Simulation summary

[SevenNet-l3i5 (machine-learned potential)] NiAu5 (Cmmm, #65): shear modulus (Hill average) = 6.94 GPa, Young's modulus (Hill average) = 20.39 GPa, Poisson's ratio (Hill average) = 0.470, longitudinal speed of sound in a polycrystal = 2.676 km/s, transverse speed of sound in a polycrystal = 0.641 km/s, elastic Debye temperature = 84.59 K
[r2SCAN] MgTe (F-43m), -1% uniaxial strain along [001]: density = 3.741 g/cm³, mean distance to the nearest neighbour = 2.798 Å, shortest distance from Mg to its first shell of neighbours = 2.798 Å, longest distance from Mg to its first shell of neighbours = 2.798 Å, mean transverse strain = 0.401 %; vs experimental value: unstrained MgTe (wurtzite, P63mc): density 3.86 g/cm³ (calculated (X-ray) density)
[HSE06] Zn2SnSiSb2P2 (P1): highest zone-centre vibration of the computed cell = 449.3 cm⁻¹, energy of mixing from Zn2SnSiP4 and Zn2SnSiSb4 in the I-4 structure = 32.62 meV/atom
[r2SCAN] B3GaAs4 (P3m1, #156), using the B3GaP4 cell parameters: lowest optical phonon at the zone centre (negative if imaginary) = 55.52 cm⁻¹